Task: estimate the r2SCAN result for a Pt-on-Ni substitution (8-fold site) in rhombohedral Ni4Ti3 (R-3) (1 out of 16).
Answer: unit-cell parameter a 11.22 angstrom, c lattice constant 5.037 angstrom, mean dopant–neighbour distance over the 8 closest atoms 2.583 angstrom and change in cell volume per atom 1.704 %

Q: What does MACE-MPA-0 (machine-learned potential) give for monoclinic Br2Ca3EuP2 (Pm)?
A: The formation energy is -1.6 eV atom⁻¹.

Task: estimate the PET-MAD-S 1.6+D3(BJ) (machine-learned potential) result for Ga4Al2P3As3 (P-4m2).
Answer: formation energy -0.5 eV atom⁻¹

Q: What does r2SCAN give for Rh substituting for Zn in chalcopyrite ZnGeAs2 (I-42d) (1 in 8)?
A: The unit-cell parameter a is 5.701 angstrom, the c lattice constant is 11.09 angstrom, the mean dopant–neighbour distance over the 4 closest atoms is 2.358 angstrom and the change in cell volume per atom is -0.049 %.

Q: What does r2SCAN give for the neutral O interstitial in trigonal Hf2S10TaZr2 (P-3m1) (pure-element reservoirs, 45-atom supercell) (remark: doubtful: it includes the strain energy of another functional's geometry)?
A: The ΔE_f is -0.6 eV.

Q: What does MACE-MPA-0 (machine-learned potential) give for orthorhombic AlCoCu2Ti (Cmcm)?
A: The isotropic aggregate V_S is 3.033 km s⁻¹ and the θ_D^el is 432.1 K.

Q: What does HSE06 give for an Al-on-Ga substitution in cubic GaIr7 (Fm-3m) (1 out of 4)?
A: The D(E) averaged from about 0.4 eV below to about 0.4 eV above E_F is 0.542 states/eV per atom.

Task: estimate the MACE-MPA-0 (machine-learned potential) result for neutral interstitial La in triclinic La2ScTe6Y3 (P-1) (pure-element reservoirs, 36-atom supercell).
Answer: ΔE_f 1.6 eV

Task: estimate the r2SCAN result for orthorhombic BrCl3Fr3K (Amm2) (remark: doubtful).
Answer: directionally averaged hole effective mass (harmonic mean) 1.656 m0

Q: What does r2SCAN+SOC give for MoRu2Si (P4/mmm)?
A: The D(E) averaged from about 0.2 eV below to about 0.2 eV above E_F is 0.533 states/eV per atom and the average electron speed at the Fermi level is 5.568 10⁵ m/s.

Task: estimate the r2SCAN result for the (100) surface of InGa5N6 (C2) (14.6 Å film).
Answer: electron affinity 4.5 eV

Task: estimate the r2SCAN result for TiTaB3 (Cmcm).
Answer: unit-cell parameter a 3.258 angstrom, b 19.20 angstrom and c lattice constant 3.077 angstrom

Q: What does PBEsol give for monoclinic Cu3Sr (C2/m)?
A: The D(E) averaged from about 0.4 eV below to about 0.4 eV above E_F is 0.450 states/eV per atom.

Task: estimate the PBEsol result for a Te-on-Se substitution in monoclinic Ag2BaS2Se2Sn (C2) (1 out of 8).
Answer: substitution energy 0.6 eV

Task: estimate the WC result for neutral antisite Ag on the Cu sublattice in L12 AgCu3 (Ag-rich limit, 32-atom supercell) (remark: doubtful: it includes the strain energy of another functional's geometry).
Answer: ΔE_f 0.3 eV

Q: What does optB88-vdW give for an In-on-Sn substitution (site 5 of 6) in monoclinic Ge3SiSn3 (Cm) (1 out of 18) (remark: doubtful: it includes the strain energy of another functional's geometry)?
A: The substitution energy is 0.1 eV.

Q: What does LDA give for neutral antisite S on the W sublattice (site 1 of 2) in triclinic MoS8TaW2 (P1) (24-atom supercell)?
A: The D(E) averaged from about 0.4 eV below to about 0.4 eV above E_F is 0.187 states/eV per atom.

Task: estimate the PBEsol result for triclinic Co2FeNiPd (P-1).
Answer: V/N 11 A^3/atom

Task: estimate the r2SCAN result for the orthorhombic Co3NbTi2(001) surface (Imma) (slab thickness = 17.6 Å).
Answer: specific surface energy 2.5 J/m2

Q: What does PBEsol give for the orthorhombic Fe4Ni5Pd(110) surface (Pmmm) (slab thickness = 6.1 Å)?
A: The ⟨d_NN⟩ is 2.443 angstrom, the film thickness (nucleus to nucleus) is 4.316 angstrom and the minimum nearest-neighbour distance is 2.419 angstrom.

Q: What does HSE06 give for the orthorhombic HfIn6Zr5(001) surface (Immm) (slab thickness = 6.6 Å)?
A: The D(E) averaged from about 0.2 eV below to about 0.2 eV above E_F is 0.944 states/eV per atom.

Q: What does r2SCANh give for a P-on-N substitution in monoclinic ordered In1.5Ga1.5NAs2 (Cm) (1 out of 6) (remark: doubtful)?
A: The theoretical energy separation between the highest filled and lowest empty states is 0.140 eV.

Task: estimate the r2SCAN result for a neutral As-on-P antisite (next to 3 Ga and 1 In) in In5GaP2As4 (P3m1) (48-atom cell).
Answer: mean outward displacement of first-shell atoms from the defect site 0.055 angstrom and largest host-atom relaxation distance 0.061 angstrom

Task: estimate the PET-OMat-S+D3(BJ) (machine-learned potential) result for orthorhombic BaBi2HgSr (Cmc2_1).
Answer: θ_D^el 141.0 K

Q: What does r2SCAN give for a neutral vacant S site (site 3 of 3) in rhombohedral ordered W0.5Mo0.5S1.5Te0.5 (R3m) (pure-element reservoirs, 24-atom supercell) (remark: doubtful: it includes the strain energy of another functional's geometry)?
A: The ΔE_f is 3.6 eV.

Task: estimate the PBEsol result for orthorhombic ordered Cs2Ba0.5Ca0.5Cl2I0.5Br1.5 (Amm2).
Answer: theoretical bandgap 4.1 eV

Q: What does HSE12 give for a neutral vacant C site (site 4 of 4) in monoclinic C7Hf5Ti2 (C2/m) (42-atom supercell)?
A: The D(E) averaged from about 0.4 eV below to about 0.4 eV above E_F is 0.103 states/eV per atom.

Task: estimate the PBEsol+DMFT result for a Ti-on-Cr substitution in cubic Cr2W (Fd-3m) (1 out of 16).
Answer: largest screened d-shell local moment in the paramagnetic phase 0.266 μB and instantaneous d-shell moment (maximum over sites) 1.949 μB

Q: What does PBEsol give for neutral antisite Au on the Zn sublattice (10-fold site) in orthorhombic Au2CaZn5 (Immm) (24-atom supercell)?
A: The mean outward displacement of first-shell atoms from the defect site is 0.024 angstrom and the largest host-atom relaxation distance is 0.150 angstrom.

Task: estimate the rVV10 result for a two-dimensional (2D) nanosheet of rhombohedral Br6Ga2Ra (R3) (2 monolayers).
Answer: electron band mass 0.88 m0

Q: What does r2SCAN give for Mg2Pd3Pb (C2/m)?
A: The bulk modulus is 106 GPa.

Task: estimate the GAM result for the alpha-lead dioxide(010) surface (slab thickness = 8.9 Å).
Answer: electron affinity 6.8 eV